r2SCAN+rVV10 run on hexafluorobutadiene adsorbed on α-cristobalite SiO2(101) with 2.4 OSiMe3 and 2.4 OH per nm², undissociated, 0.61 molecules/nm² (remark: not checked against measurements; one of several forms of this termination; at best metastable, as a reacted form is lower in r2SCAN+rVV10) finished: binding energy to the surface (negative if bound) = -0.52 eV